Computed values

superlattice intrinsic stacking fault on (1 1 1) with displacement vector 1/3[-1 -1 2] in L12 Al3Sc / r2SCAN meta-GGA / largest void radius, taken to atomic centers with no atomic radius subtracted: 2.04 angstrom
(001)-oriented twin boundary within monoclinic HfO2 / r2SCAN meta-GGA (remark: may depend on the cell's size) / radius of the largest empty sphere, measured to the nearest atom center: 2.12 angstrom